Calculated properties

Within HSE06, Ra3Na4Sb4 (space group #71) is found to have a calculated minimum direct band gap of 0.55 eV, a calculated E_gap with SO coupling of 0.26 eV and a calculated smallest direct gap including spin–orbit coupling (SOC) of 0.36 eV.
NaInSiF6 (space group P312) was studied in HSE06, where its calculated minimum direct band gap equals 5.46 eV and its calculated E_gap with SO coupling equals 5.27 eV.